Bi6In2N (space group Fm-3m, No. 225)
functional: v2-sregTM
remark: doubtful
N(E) within ~0.2 eV of E_F: 0.589 states/eV per atom

Ge2TeSe6 (space group C2/m), on the lattice of Sn2TeSe6
functional: DFT (LDA)
N(E) within ~0.2 eV of E_F: 0.162 states/eV per atom

Cu3FePdNi3 (space group P4mm, No. 99)
functional: DFT-r2SCAN
N(E) within ~0.2 eV of E_F: 0.799 states/eV per atom
spin polarization near the Fermi level: -54.62 %
maximum local spin moment: 3.040 μB

CaRhFeAsP (space group Imm2, No. 44), shear strain of +1.5% between the [010] and [001] directions
functional: DFT (LDA)
remark: doubtful: it relaxed to a cell whose proportions differ from the given one's by over 8%
N(E) within ~0.2 eV of E_F: 0.474 states/eV per atom
E_strain: 0.715 meV/atom
shear stress τ: 1.003 GPa

Hf3TaC4 (space group Pm-3m, No. 221)
functional: DFT-PBEsol
N(E) within ~0.2 eV of E_F: 0.179 states/eV per atom
shear modulus (VRH average): 206.4 GPa
E_Hill: 496.0 GPa
C11: 586.6 GPa
C12: 121.8 GPa
C44: 190.7 GPa

NiCu5 (space group P2/m, No. 10)
functional: HSE12s
N(E) within ~0.2 eV of E_F: 0.257 states/eV per atom

LaCo2 (space group Fd-3m, No. 227), spin polarisation off
functional: vdW-DF-C09
N(E) within ~0.2 eV of E_F: 1.438 states/eV per atom

NbWMoSe6 (space group Cm, No. 8), pressure: 2 GPa
functional: r2SCAN+D3(BJ)
N(E) within ~0.2 eV of E_F: 0.384 states/eV per atom

B2 VRu, initial structure: CsCl type
functional: WC
N(E) within ~0.2 eV of E_F: 1.673 states/eV per atom
mean magnitude of the group velocity on the Fermi surface: 2.996 10⁵ m/s

CdHg4Se2Te3 (space group C2/m, No. 12), pressure: 1.5 GPa
functional: DFT-r2SCAN
N(E) within ~0.2 eV of E_F: 0.427 states/eV per atom

PbGe4 (space group R-3m), on the lattice of SnGe4
functional: TASK
N(E) within ~0.2 eV of E_F: 0.167 states/eV per atom

Sc2AuAl3 (space group P3m1, No. 156)
functional: DFT-PBEsol
N(E) within ~0.2 eV of E_F: 0.616 states/eV per atom